Task: estimate the DFT-r2SCAN result for the (010) surface of Y₃Co (space group Pnma, orthorhombic) (terminated by Y over YCo).
Answer: work function 2.86 eV

Q: What does r2SCAN+rVV10 give for the (110) surface of ZnMn₂Te₄ (space group Fd3̄m, cubic) (terminated by Te over Mn)?
A: The work function is 5.12 eV.